Calculated properties

formula; symmetry; functional; remark; energy of mixing from AuAg4Sn and AuPd4Sn in the Amm2 structure [meV/atom]
Au2AgPd7Sn2; Cm, monoclinic; r²SCAN; doubtful: it includes the strain energy of another functional's geometry; -17.16